crystal & symmetry & theory & remark & enthalpy of formation [eV atom⁻¹] \\
\hline
Bi$_{3}$S$_{3}$O$_{2}$ & I4/mmm, tetragonal & rVV10 & - & -0.9 \\
Ge$_{3}$Bi$_{2}$Se$_{2}$Te$_{4}$ & R3m, rhombohedral & rVV10 & - & -0.2 \\
ZrVW & Imma, orthorhombic & SCAN & doubtful: it includes the strain energy of another functional's geometry & -0.1 \\
Na2SnTeO6 & R3 & r2SCAN+D3(BJ) & doubtful: it includes the strain energy of another functional's geometry & -1.7 \\
Sr2PdPtPb6 & Amm2 & WC & doubtful: it includes the strain energy of another functional's geometry & -0.4 \\
TaWTi & Amm2, orthorhombic & r2SCAN+SOC & - & 0.0 \\
BiInSb2S6 & R3m & HSE06+D3(BJ) & - & -0.5 \\
ZrHf3C4 & Pmmm & DFT-PBEsol & - & -1.0 \\